Simulation summary

* TiZrHf$_{2}$O$_{8}$ (P$\bar{4}$2m), Zr$_{\mathrm{Hf}}^{×}$, 24-atom cell, from the pure elements: SevenNet-l3i5+D3(BJ) (machine-learned potential) formation energy 0.61 eV
* TaN (P-3m1), neutral N vacancy, 36-atom cell, N-rich: DFT (PBEsol) formation energy 4.04 eV
* GaIn$_{2}$B$_{3}$N$_{3}$P$_{3}$ (P31m), Ga$_{\mathrm{In}}^{×}$, 36-atom cell, from the pure elements: optB88-vdW (remark: doubtful: it includes the strain energy of another functional's geometry) formation energy -0.94 eV
* ZnGeP2 (P-4m2), neutral P-on-Zn antisite, 32-atom cell, from the pure elements: DFT (PBEsol) formation energy 2.76 eV